First-principles data

According to CCSD(T)//ωB97X-D3(BJ), the gas-phase dissociative electron attachment e⁻ + ZnEt(OH) → ZnEt⁻ + OH (remark: not checked against measurements) has a thermodynamic threshold energy at 0 K of 3.63 eV.
According to B2GP-PLYP-D3(BJ)//ωB97X-D3(BJ), the SCl⁻ + Cl dissociation channel of electron attachment to an isolated SCl$_{2}$ molecule (remark: not checked against measurements) has a thermodynamic threshold energy at 0 K of 0.05 eV.